In the lab, S (Fddd) shows a band gap of 2.5 eV. We ran vdW-DF-C09 on cyclododecasulfur (sulphur) and found that its computed energy band gap is 2.08 eV.
When triclinic Al2Ag2STe3 (#1) (P1 atomic arrangement with 50% mixed pairs) is calculated with DD-r²SCANH, the computed energy band gap is 2.37 eV.
We ran r²SCAN+rVV10 on cubic Ni2Ta (#227) and found that its computed energy band gap is 0.00 eV.
Measurements on unstrained MgTe (zincblende, F-43m) find a band gap of 3.4 eV (direct, low temperature). When tetragonal MgTe (magnesium telluride) (#136) ([100] axis strained by +1%, remaining dimensions unchanged) is calculated with HSE06 (remark: doubtful: the k-points may have missed a band edge, or a crossing of bands), the computed energy band gap is 3.25 eV.